Simulation summary

According to PBEsol+D3(BJ), a neutral O vacancy (site 3 of 8) in Sr3CaSn4O12 (space group Pm) (40-atom cell, from the pure elements) (remark: doubtful: it includes the strain energy of another functional's geometry) has a defect formation enthalpy ΔHf of 4.42 eV.

According to r²SCAN+D3(BJ), the point defect V_{La}⁰ in La₂SeF₂Cl₂ (space group R3̄m) (28-atom cell, chemical potentials of the pure elements) (remark: doubtful: the cell, or its vacuum, may be too small for this result) has a defect formation enthalpy ΔHf of 10.53 eV.

At the PBEsol level, the point defect V_{Mn}⁰ in MoMnCo₂ (space group P4/mmm) (32-atom cell, chemical potentials of the pure elements) shows a defect formation enthalpy ΔHf of 2.44 eV.

According to PET-MAD-S 1.6 (machine-learned potential), the point defect V_{Al}⁰ in Ca₃AuAl₃Ge₂ (space group P31m) (27-atom cell, chemical potentials of the pure elements) has a defect formation enthalpy ΔHf of 1.11 eV.

At the LDA level, the point defect Gaᵢ⁰ in Ga₃AlNP₃ (space group P3m1) (32-atom cell, chemical potentials of the pure elements) (remark: doubtful: it includes the strain energy of another functional's geometry) shows a defect formation enthalpy ΔHf of 1.56 eV.

At the r²SCAN+D3(BJ) level, the point defect Ta_{V}⁰ in Ta₂V₃Mo (space group R3̄m) (24-atom cell, chemical potentials of the pure elements) shows a defect formation enthalpy ΔHf of 0.56 eV.

According to r2SCAN, a neutral Se vacancy (site 2 of 4) in TiPt3Se8 (space group P-3m1) (36-atom cell, from the pure elements) (remark: doubtful: it includes the strain energy of another functional's geometry) has a defect formation enthalpy ΔHf of 1.72 eV.

At the LDA level, the point defect V_{S}⁰ (2-fold site) in In₅As₃S₃ (space group Pm) (33-atom cell, chemical potentials of the pure elements) (remark: doubtful: it includes the strain energy of another functional's geometry) shows a defect formation enthalpy ΔHf of 1.34 eV.

According to PBEsol, the point defect V_{Y}⁰ (site 1 of 3) in Y₅CN₄ (space group R3̄m) (30-atom cell, chemical potentials of the pure elements) has a defect formation enthalpy ΔHf of 8.58 eV.

At the HSE06 level, the point defect Zn_{Cd}⁰ (site 2 of 2) in Mg₂Cd₂Zn₃S₇ (space group P1) (28-atom cell, chemical potentials of the pure elements) shows a defect formation enthalpy ΔHf of -0.35 eV.

At the r²SCAN+SOC level, the point defect V_{Mo}⁰ (site 5 of 7) in Nb₃Mo₁₃ (space group Amm2) (32-atom host supercell, Mo-rich regime) (remark: doubtful: it includes the strain energy of another functional's geometry) shows a defect formation enthalpy ΔHf of 3.41 eV.

According to PET-OMat-S+D3(BJ) (machine-learned potential), a neutral S vacancy (next to 1 Al, 1 Ga and 1 In) in InGa2AlS6 (space group C2/c) (40-atom cell, from the pure elements) has a defect formation enthalpy ΔHf of 2.17 eV.

According to SevenNet-l3i5 (machine-learned potential), the point defect V_{Sc}⁰ (site 1 of 2) in Sc₂GeSe₄ (space group R3m) (28-atom cell, chemical potentials of the pure elements) (remark: doubtful: it includes the strain energy of another functional's geometry) has a defect formation enthalpy ΔHf of 5.41 eV.

According to HSE06, a neutral Ag vacancy in Sr3Ag2Zn2P4 (space group P-3m1) (33-atom cell, from the pure elements) (remark: doubtful: it includes the strain energy of another functional's geometry) has a defect formation enthalpy ΔHf of 0.47 eV.

According to SG4, the point defect V_{Pd}⁰ in MgPt₆Pd (space group Fm3̄m) (32-atom cell, chemical potentials of the pure elements) (remark: doubtful: it includes the strain energy of another functional's geometry) has a defect formation enthalpy ΔHf of 2.08 eV.

According to HSE06, the point defect Nb_{W}⁰ (next to 2 Nb and 6 Ta) in Ta₂NbW₃ (space group Cmmm) (36-atom cell, chemical potentials of the pure elements) (remark: doubtful: it includes the strain energy of another functional's geometry) has a defect formation enthalpy ΔHf of 0.18 eV.